{"formula": "Hf₈Ti₂FeGe₇", "sg": "P-31m, no. 162", "xc": "GGA-PBE", "average volume per atom [Å^3/atom]": 17.8}
{"formula": "BaSrTi₂S₆", "sg": "P-6m2, no. 187", "xc": "GGA-PBE", "average volume per atom [Å^3/atom]": 23.0}